Q: What does PBEsol at r2SCAN's lattice give for Mg_{Si}–F_{i} in 4H-carborundum (4H polytype, charge -1, C1 but nearly Cs symmetry, local vibrational mode: the 2nd highest of 6 found about its light atoms, mostly of atoms other than the defect's F and Mg) (remark: the structure changed as it relaxed; further local modes may be missing; may lie within the host's longitudinal optical band)?
A: The mode frequency (harmonic) is 976 cm^-1.

Q: What does harmonic transition-state theory on rev-vdW-DF2 give for the reaction IrCp(CO)2* → Ir(cyclo[CCHCHCHCH])(CO)2* + H* on Ir(111) (remark: this method missed its lab check on barriers; an adsorbate's ring lies on the surface, and has nearly left its metal)?
A: The log10 of the rate constant of the forward reaction in s⁻¹ at 200 °C is 7.1, the log10 of the rate constant of the forward reaction in s⁻¹ at 300 °C is 8.2, the log10 of the rate constant of the forward reaction in s⁻¹ at 400 °C is 9.0 and the log10(k_rev/s⁻¹) at 300 °C, per site at unit coverages is 3.8.

Task: estimate the r2SCAN meta-GGA result for C_{Si}–H_{i} in zinc-blende SiGe (#216) (ordered-alloy cell, spin magnetization 1 μB with defect charge 0 and 0 μB with defect charge -1, defect charge -1 taken in a metastable atomic arrangement) (remark: the same atoms are lower as another defect; this method missed its lab check).
Answer: transition level ε(0/-) measured from the VBM 0.67 eV and transition level ε(0/-) measured down from the CBM 0.10 eV

Q: What does DD-RSH-CAM give for interstitial Au in 3R-MoS2 (R3m) (remark: a lower state may be missing; a further charge may be stable; this method missed its lab check)?
A: The highest stable charge state is 1 e and the lowest value of q among the stable charge states is 0.00 e.

Task: estimate the HSE06 ΔSCF on r2SCAN+rVV10 geometries result for a C atom (bonded to 3 H and O; C-O 1.47 Å; one of 2 alike) of intact adsorbed SiPh(OMe)3 on a-Al2O3 (7.2 OH/nm²) (surface coverage 0.45 nm⁻²) (remark: its lab check passed, but had no case like this; one small patch, and a learned potential made the glass; the surface is metastable, as it has a lower form).
Answer: EB(C 1s) (adsorbate-free surface E_vac = 0, calibrated to one experimental line) 292.14 eV

Task: estimate the optB88-vdW//rev-vdW-DF2 result for the reaction CH2C* → CH2* + C* on Al/Cu-terminated η2-CuAl(001) (axes b < c < a) (remark: the same calculation in rev-vdW-DF2 missed its lab check).
Answer: energy barrier for the surface reaction from the adsorbed initial state 1.99 eV

Task: estimate the r2SCAN+rVV10 result for perovskite SrZrO3 with 1 Zn for Zr and 2 La for Sr in 8 formula units (lowest arrangement found, stress-free, space group P1) (remark: not checked against measurements).
Answer: O character of the VBM 0.74, Zn character of the VBM 0.22, Zr contribution to the conduction band minimum 0.80, La contribution to the conduction band minimum 0.09 and O contribution to the conduction band minimum 0.07

Q: What does r2SCAN meta-GGA give for an O atom (bonded to 2 In and 1 Ga; 3.19 Å from the defect) at an O vacancy holding two H (charge +2; as one H on metal and a hydroxyl; the missing O was bonded to 2 In and 2 Ga; nearest metals Ga at 1.9 Å, In at 2.2 Å, In at 2.3 Å, Ga at 3.3 Å and Ga at 3.5 Å) in amorphous In-Ga-O with In:Ga = 2:1 (remark: not checked against measurements; a learned potential made the glass; without the cell's charged background, about 0.2 eV higher per unit of positive charge; with the core hole its sign may differ)?
A: The initial-state O 1s core-level shift (CLS) from the mean O binding energy in the defect-free film is -0.51 eV and the initial-state O 1s core-level shift (CLS) from the same atom's binding energy in the pristine structure is 0.04 eV.